First-principles data

HSE06 gives Sr2NiO3Cl (100) (P4/nmm) (9.5-Å-thick slab) a work function of 5.01 eV.
r2SCAN gives La2Rh2Au (110) (Cmmm) (3.8-Å-thick slab) (remark: doubtful) a work function of 2.66 eV.
r2SCAN predicts that Sc4AgZn2Al (10-10) (R-3m) (4.1-Å-thick slab) has a work function of 3.49 eV.
rev-vdW-DF2 predicts that the (010) surface of ZrPd2Si2 (Cmc21) (11.2 Å film) has a work function of 4.50 eV.
v2-sregTM predicts that the (110) surface of VPtGa (I4mm) (9.8 Å film) has a work function of 4.51 eV.
v2-sregTM predicts that Ca2Ir2Ni (100) (Immm) (6.5-Å-thick slab) has a work function of 3.58 eV.
vdW-DF3-opt2 predicts that Hf2Mo3Si4 (100) (P21/c) (12.5-Å-thick slab) has a work function of 4.76 eV.
HSE06 gives Zr2Ti3C5 (001) (Immm) (7.9-Å-thick slab) a work function of 3.36 eV.
r2SCAN gives the (100) surface of Sc3Pt2Al (Immm) (3.5 Å film) a work function of 2.98 eV.
SCAN+rVV10 predicts that HfTi2O (100) (Cmmm) (9.2-Å-thick slab) has a work function of 4.13 eV.
r²SCAN+D3(BJ)-ATM predicts that the (100) surface of SrPdAgAs2 (P4/nmm) (6.6 Å film) has a work function of 4.24 eV.
PBEsol predicts that the (110) surface of Zr4MnRh3 (P4/mmm) (4.6 Å film) has a work function of 3.69 eV.